Calculated properties

Formula	Symmetry	Functional	Formation energy [eV per atom]
Ga8P8TeSe31	P1	optB86b-vdW	-0.2
Ba3Si2As4	C2/c	DFT (r2SCAN)	-1.0
L12 CoPt3	-	DFT (r2SCAN)	-0.1
K8Li8Pb7RhF48	C2	PBE0	-2.5
Ga7Ta8ReF48	P1	DFT (r2SCAN)	-3.0
K2MgSiO4	Pca21	hybrid DFT (HSE06)	-2.5
AgMg2InSe4	Cm	DFT (r2SCAN)	-1.0
Y4NiGa3	Pmm2	DFT (r2SCAN)	-0.6
BaCu9Ge4	I4/mcm	DFT (r2SCAN)	-0.2
Ba8Bi16O47S	Cm	HSEsol	-1.4
MgV2O5	Cmcm	DFT (r2SCAN)	-2.7
La3NdGa4O12	Pm	hybrid DFT (HSE06)	-2.8
Sr2FeTaO6	C2/m	r2SCAN+rVV10	-3.0
Al8GeO14	Pmc21	DFT (r2SCAN)	-3.0
SrZn15V16O48	P1	r2SCAN+U	-2.2
Ca4Nb6O19	I23	r2SCAN+rVV10	-3.1